trigonal GaBNSb (space group P3m1, trigonal) was studied in DFT (r2SCAN), where its density of states N(E) averaged over approximately E_F ± 0.2 eV equals 0.118 states/eV per atom.

tetragonal rutile VO2 (ε_biax = -2.4% in the (001) plane) was studied in rev-vdW-DF2, where its density of states N(E) averaged over approximately E_F ± 0.2 eV equals 0.557 states/eV per atom, its spin polarisation near the Fermi level equals 96.65 % and its maximum local spin moment equals 1.025 μ_B.

cubic Fe-Co compound FeCo (space group Pm-3m, cubic) (in the unit cell of FePd) was studied in DFT (PBE) (remark: doubtful), where its density of states N(E) averaged over approximately E_F ± 0.2 eV equals 0.562 states/eV per atom and its spin polarisation near the Fermi level equals -43.66 %.

Within DFT (PBE), tetragonal Ba-Al compound BaAl4 (space group I4/mmm, tetragonal) (ε_biax = +4.5% in the (001) plane) is found to have a density of states N(E) averaged over approximately E_F ± 0.2 eV of 0.344 states/eV per atom, a ΔE vs. the undeformed cell of 24.36 meV/atom and an avg. in-plane stress (+ = tension) of 3.242 GPa.